* ScCo2AlGa (space group Cmme), 2 + 2 superlattice: r²SCAN average nearest-neighbor distance around Al (CN = 5) 2.331 Å
* ordered TiTa0.5Nb0.5Bi (space group P21/m), 2 + 2 superlattice: HSE average volume per atom 19.4 Å³/atom
* Sr2Au3Al4As (space group P-4m2): PET-OMat-S (machine-learned potential) average volume per atom 21.7 Å³/atom
* NbMoSe4 (space group R3m), 1 + 1 superlattice: HSE06+D3(BJ) (remark: doubtful: it includes the strain energy of another functional's geometry) E_f -0.83 eV atom⁻¹
* Ta2Pd (space group P4/nmm): GGA-PBEsol computed E_gap 0.00 eV
* Cs2HfF4Br2 (space group C2/m): r²SCAN E_f -3.17 eV atom⁻¹
* CeSnO4 (space group P4/nmm), 2 + 2 superlattice: r2SCAN+D3(BJ)-ATM E_f -2.61 eV atom⁻¹
* NbRuCoAl (space group F-43m): GGA-PBEsol DOS within ~0.4 eV of EF 0.638 states/eV per atom, DOS spin polarization near EF 43.81 %, largest atomic spin magnetic moment 0.817 μB